DFT results

With r²SCAN, we obtain for PtAs (P-3m1) a reflectance (450 nm) of 64 %, a reflectance (550 nm) of 58 %, a reflectance (633 nm) of 52 % and a reflectance (650 nm) of 52 %.
Calculations on orthorhombic AlGa$_2$Ge$_2$PdSc$_3$ (Amm2) with r²SCAN yield a reflectance (450 nm) of 52 %, a reflectance (550 nm) of 51 %, a reflectance (633 nm) of 52 % and a reflectance (650 nm) of 52 %.
Calculations on orthorhombic Ca$_4$N$_2$Sn$_3$Sr$_3$ (Cmmm) with r²SCAN yield a reflectance (450 nm) of 36 %, a reflectance (550 nm) of 37 %, a reflectance (633 nm) of 37 % and a reflectance (650 nm) of 37 %.
With r²SCAN, we obtain for YMg2Ni (Cmcm) a reflectance (450 nm) of 69 %, a reflectance (550 nm) of 64 %, a reflectance (633 nm) of 61 % and a reflectance (650 nm) of 60 %.
With r²SCAN, we obtain for tetragonal BaPdRhSn$_2$ (P4/nmm) a reflectance (450 nm) of 47 %, a reflectance (550 nm) of 54 %, a reflectance (633 nm) of 61 % and a reflectance (650 nm) of 62 %.
With r²SCAN, we obtain for tetragonal Ni$_4$Si$_6$Sr (I-42m) a reflectance (450 nm) of 55 %, a reflectance (550 nm) of 54 %, a reflectance (633 nm) of 46 % and a reflectance (650 nm) of 44 %.
Calculations on orthorhombic Ac$_2$InNi$_2$ (Cmmm) with r²SCAN yield a reflectance (450 nm) of 54 %, a reflectance (550 nm) of 58 %, a reflectance (633 nm) of 58 % and a reflectance (650 nm) of 58 %.
Calculations on Ta2CTe2 (R-3m) with r2SCAN+rVV10 yield a reflectance (450 nm) of 46 %, a reflectance (550 nm) of 33 %, a reflectance (633 nm) of 46 % and a reflectance (650 nm) of 48 %.